Compound	Space group	Case	Method	Remark	Result	expt.
PdSn4	Ccce	+3% uniaxial strain along [100]	vdW-DF-C09	doubtful	energy relative to the unstrained cell 5.224 meV/atom	-
cubic CdS	F-43m, cubic	+3% uniaxial strain along [110]	DFT-HSE06	-	mean electron mass 0.17 electron masses	unstrained CdS (phase not stated): electron mass 0.2 m_e (isotropic)
ZnGa3AsTe4	P1	-	mBJ	-	hole mass (harmonic mean over directions) 0.321 m_e	-
orthorhombic Nb2Ir5Al	Pmmm, orthorhombic	-	DFT-PBEsol	-	calculated band gap 0.00 eV	-
rhombohedral CaRhF6	R-3m, rhombohedral	-	SevenNet-0 (machine-learned potential)	-	elastic constant C11 -199.1 GPa; elastic constant C12 323.1 GPa; elastic constant C13 48.87 GPa; elastic constant C33 105.8 GPa; elastic constant C44 -81.30 GPa	-
IF5	Cmc21	at 1 GPa	HSE06+D3	-	calculated smallest direct gap 6.461 eV	-
C12H24N2Te2	P-1	-	MS-PBEl	doubtful: it includes the strain energy of another functional's geometry	energy of formation -0.10 eV per atom	-
monoclinic I2Br	C2, monoclinic	-	MACE-MPA-0+D3(BJ) (machine-learned potential)	-	volume 41.2 Å³ per atom	-
hexagonal HfNiGa	P-62m, hexagonal	+1.5% biaxial strain in the (0001) plane	PET-OMat-S (machine-learned potential)	-	volume 15.6 Å³ per atom	-
tetragonal Ti4WMn5	P4/mmm, tetragonal	-	DFT-r2SCAN	doubtful	lowest optical phonon at the zone centre (negative if imaginary) 58.86 cm⁻¹	-
tetragonal Sc6AlN7	I4/mmm, tetragonal	at 1.5 GPa	DFT-PBEsol	-	volume 10.8 Å³ per atom	-
trigonal Ge8SiC7	P3m1, trigonal	at 1.5 GPa	rev-vdW-DF2	-	density of states within about 0.4 eV of the Fermi level 0.248 states/eV per atom	-
bilayer nickelate La3Ni2O6	-	-2.4% biaxial strain in the (001) plane	DFT-r2SCAN	-	density of states within about 0.4 eV of the Fermi level 0.170 states/eV per atom; energy relative to the unstrained cell 18.96 meV/atom; mean in-plane stress, positive in tension -9.276 GPa	-
trigonal ZrMo3S6Te2	P3m1, trigonal	-	r2SCAN+D3(BJ)	-	lattice constant a 3.356 Å; lattice constant c 25.32 Å; density 5.557 g/cm³; mean distance to the nearest neighbour 2.502 Å	-
Cu3Au-type PtNi3	-	-	DFT-PBEsol	-	lattice constant a 3.599 Å; density 13.22 g/cm³; mean distance to the nearest neighbour 2.545 Å; shortest distance from Ni to its first shell of neighbours 2.545 Å; longest distance from Ni to its first shell of neighbours 2.545 Å	a = 3.65 Å (L1_2)
orthorhombic CaYCo2Al	Imm2, orthorhombic	-	MACE-MPA-0 (machine-learned potential)	-	bulk modulus 74 GPa	-